## InVO4 (indium vanadate) (Cmmm)
r²SCAN results
calculated direct gap Eg,dir: 0.872 eV

## Li2InSn (Fm-3m), at 2 GPa
GGA-PBEsol results
a-axis length: 6.627 Å
ρ: 5.646 g/cm^3
mean NN distance: 2.870 Å
minimum first-shell coordination distance d_min of Li: 2.870 Å
maximum distance from Li to its first-shell neighbors: 2.870 Å
dilatation ΔV/V: -4.459 %

## MgPbBi2 (P4/mmm)
LDA results
heat of formation: 0.0 eV per atom

## GeZr3O8 (Pmmm)
PBE0 results
calculated direct gap Eg,dir: 3.259 eV

## Zr3Ge3N8 (R3), +1% biaxial strain in the (0001) plane
HSE06@PBE results
calculated bandgap: 3.2 eV

## Li5SbO (F-43m), on the lattice of Li5BiO
MACE-MPA-0 (machine-learned potential) results
remark: without LO-TO splitting
highest phonon wavenumber at q = 0 (without LO–TO splitting): 757 cm^-1

## Ba3ZrTi2O9 (Cmm2), -0.8% biaxial strain in the (100) plane
rigid-ion Morse (force field) results
remark: doubtful
cell volume per atom: 13 Å^3/atom

## SrAl2SnO6 (R32)
GGA-PBE results
remark: doubtful
mh* (harmonic average over directions): 2.229 m_e